First-principles data

| Compound | Symmetry | Theory | Calculated bandgap energy [eV] |
|---|---|---|---|
| CuLu<sub>2</sub>NaS<sub>4</sub> | C2/m, No. 12 | r2SCAN meta-GGA | 0.25 |